According to SOGGA, Cd5SnS4Se2 (P-3m1) (remark: without LO-TO splitting) has a highest zone-center phonon of 253 cm⁻¹.
At the HSE06 hybrid DFT level, the Ta-Co-Al compound TaCo2Al (P4/mmm) shows a bulk modulus of 224 GPa.
According to r2SCAN meta-GGA, D022 VAl3 (+1.6% [100] uniaxial strain) has a lowest optical phonon at the zone centre (negative if imaginary) of 227.2 cm⁻¹.
At the MN12-SX level, the Nb-Ni-In compound NbNi2In (Fm-3m) shows a calculated band gap of 0.0 eV.
At the DFT-LDA level, Mg2SnS3 (P-3m1) shows a bulk modulus of 77 GPa.
At the SevenNet-l3i5 (machine-learned potential) level, the W-Ru-Al compound WRu4Al3 (I4/mmm) (remark: without LO-TO splitting) shows a highest zone-center phonon of 283 cm⁻¹.
At the DFT-LDA level, MgGaAsO (Pca21) (remark: doubtful: it includes the strain energy of another functional's geometry) shows a formation energy of -1.4 eV per atom.
At the HSE06 hybrid DFT level, ZrV2N (zirconium vanadium nitride) (P4/nmm) shows a density of states within about 0.2 eV of the Fermi level of 0.680 states/eV per atom.
According to r2SCAN meta-GGA, the Ti-Fe-Zn compound Ti3Fe2Zn (P4/mmm) has a volume of 14 Å³ per atom.
According to AM05, the Mg-Cd-Cu compound MgCdCu (P4/nmm) has a density of states within about 0.2 eV of the Fermi level of 0.237 states/eV per atom.
According to vdW-DF3-opt2, the Au-Ni compound AuNi (Pm-3m) (remark: without LO-TO splitting) has a highest zone-center phonon of 204 cm⁻¹.
At the SevenNet-0 (machine-learned potential) level, post-aragonite SrCO3 shows an energy relative to the R3m structure of 75.49 meV/atom.